According to DFT (r2SCAN), Ga4Al2N3AsP2 (#146) (ε_biax = +1.6% in the (0001) plane) has a V/N of 16.0 A^3/atom.

At the hybrid DFT (HSE06) level, GeSiCSn (#24) (+2% axial strain in the [010] direction) shows a V/N of 17.9 A^3/atom.